* orthorhombic SnGe3 [Imm2, #44]: DFT (LDA) formation energy 0.07 eV per atom
* HfPdCu [I4mm], (110) surface, 9.5 Å film: PET-OMat-S (machine-learned potential) surface energy 1.50 J/m²
* rhombohedral CuRh5Al9 [R3, #146]: PET-OMat-S (machine-learned potential) volume 15.6 Å³ per atom
* hexagonal Sc2ZrO [P63/mmc, #194], (11-20) surface, film 4.7 angstroms in thickness: hybrid DFT (HSE06) calculated band gap 0.00 eV
* Rb2ScAlF4Cl4 [I4/mmm]: HSE03 volume 21.3 Å³ per atom
* orthorhombic MgPtP [Pmc21, #26], B on the P site (site 1 of 2), substituted fraction x = 1/8: r2SCAN-L density of states within about 0.4 eV of the Fermi level 0.225 states/eV per atom
* tetragonal La3Ag2Zn [P4/mmm, #123], (110) surface, film 7.9 angstroms in thickness: DFT (PBEsol) density of states within about 0.2 eV of the Fermi level 1.159 states/eV per atom
* monoclinic Ag2CdGeSe3Te [Cm, #8], (010) surface, film 12.6 angstroms in thickness: hybrid DFT (HSE06) surface energy 0.29 J/m²